{"formula": "Pb4CdS5", "sg": "I4/m", "xc": "HSE06", "formation energy per atom [eV/atom]": -0.57}
{"formula": "InAlO3", "sg": "R-3", "xc": "WC", "hole effective mass (harmonic mean over directions) [m₀]": 2.052}